[ωB97X-D3(BJ)] homogeneous gas reaction GeCl4 + H → GeCl3 + HCl (abstraction by H): length of the reacting Ge–Cl bond in the first reactant = 2.11 Å, Mayer's bond order for the reacting germanium-chlorine bond in the first-listed reactant = 1.12, Hirshfeld stockholder charge of the first reactant's germanium atom = 0.42 e
[ωB97X-D3(BJ)] first-order saddle point for formation of GeCl3 and HCl from GeCl4 and atomic H via gas-phase abstraction, doublet path: breaking germanium–chlorine bond distance = 2.25 Å, Mayer bond order (MBO) of the Ge–Cl bond being broken = 0.83, d(H–Cl) of the forming bond = 1.63 Å, Mayer bond order of the incipient H···Cl bond = 0.34
[PBE0-D3(BJ)] gaseous GeCl2(NMe2)2: central-atom-to-ligand Ge-Cl distance = 2.156 Å, central-atom-to-ligand Ge-N distance = 1.802 Å, IAO charge on the central Ge = 1.17 e, net Bader charge on the Ge center = 2.07 e
[ωB97X-D3(BJ)] gaseous GeCl2(CO)⁺, doublet, cation of: carbonyldichlorogermanium: centre-to-ligand Ge–Cl distance = 2.086 Å, r(Ge-C) = 2.252 Å, C-Ge-Cl bond angle = 98 °, ∠Cl–Ge–Cl = 117 °